Calculated properties

[r2SCAN+rVV10] monoclinic C6H4Cl2CuN2 (space group P2_1/c): net magnetization = 0.00 μB/atom
[r2SCAN+rVV10] cubic Cs2KYbBr6 (space group Fm-3m): net magnetization = 0.00 μB/atom
[r2SCAN+U] RbLiNpO3 (space group Cmcm): net magnetization = 0.00 μB/atom
[r2SCAN meta-GGA] orthorhombic Fe3Ni4Zn (space group Pmmm): net magnetization = 1.39 μB/atom
[r2SCAN meta-GGA] trigonal FrPtTeO6 (space group P312): net magnetization = 0.11 μB/atom
[r2SCAN meta-GGA] monoclinic Na2MnScSe4 (space group P2/m): net magnetization = 0.50 μB/atom
[r2SCAN meta-GGA] monoclinic Cs2Rb3IrO6 (space group C2/m): net magnetization = 0.17 μB/atom
[r2SCAN+rVV10] monoclinic Rb3GdI6 (space group C2): net magnetization = 0.70 μB/atom
[r2SCAN+rVV10] monoclinic Rb3Np2VS6 (space group C2/m): net magnetization = 0.83 μB/atom
[r2SCAN+U] rhombohedral Eu3MnO6 (space group R-3): net magnetization = 1.90 μB/atom
[r2SCAN meta-GGA] tetragonal La4Fe3In16 (space group P4/mmm): net magnetization = 0.00 μB/atom
[r2SCAN meta-GGA] orthorhombic NiPt3Ga (space group Cmcm): net magnetization = 0.24 μB/atom
[r2SCAN meta-GGA] orthorhombic Zr2Cu2Ga (space group Immm): net magnetization = 0.23 μB/atom
[r2SCAN meta-GGA] AcGaIrO6 (space group P312): net magnetization = 0.00 μB/atom
[r2SCAN+U] Ni4O(PO4)2 (space group P-1): net magnetization = 0.00 μB/atom
[r2SCAN+U] monoclinic iron(II) molybdate (space group P2_1/c): net magnetization = 0.00 μB/atom
[r2SCAN meta-GGA] Hf6Zr2Fe (space group P-62m): net magnetization = 0.00 μB/atom
[r2SCAN meta-GGA] Hf3Zr3FeSn2 (space group P-62m): net magnetization = 0.00 μB/atom
[r2SCAN meta-GGA] rhombohedral Sc2HfN2 (space group R-3m): net magnetization = 0.00 μB/atom
[r2SCAN+U] SrLa3Mn4O12 (space group Im-3m): net magnetization = 0.75 μB/atom [lab value: La0.75Sr0.25MnO3 (alloy): saturation moment per atom = 0.78 μB (single crystal, 4.2 K)]
[r2SCAN+rVV10] rhombohedral Zr4TiTe8 (space group R-3m): net magnetization = 0.00 μB/atom
[r2SCAN meta-GGA] rhombohedral Pd4Zn (space group R-3m): net magnetization = 0.00 μB/atom
[r2SCAN meta-GGA] orthorhombic Eu3IrO7 (space group Cmcm): net magnetization = 1.45 μB/atom
[r2SCAN meta-GGA] cubic Gd4IrIn (space group F-43m): net magnetization = 0.58 μB/atom
[r2SCAN meta-GGA] cubic TiFe2Ir (space group F-43m): net magnetization = 1.25 μB/atom
[r2SCAN meta-GGA] monoclinic CsBaCuF6 (space group C2/m): net magnetization = 0.00 μB/atom
[r2SCAN meta-GGA] orthorhombic W2CrAl (space group Immm): net magnetization = 0.00 μB/atom
[r2SCAN+U] rhombohedral SrNiCr2O8 (space group R-3): net magnetization = 0.17 μB/atom
[r2SCAN meta-GGA] CuCd2F8 (space group C2/m): net magnetization = 0.00 μB/atom
[r2SCAN meta-GGA] monoclinic Na2MgNpS4 (space group P2/m): net magnetization = 0.00 μB/atom
[r2SCAN meta-GGA] D019 Co3Pt (space group P63/mmc): net magnetization = 1.51 μB/atom
[r2SCAN+U] Pu2Cl5 (space group C2/c): net magnetization = 1.57 μB/atom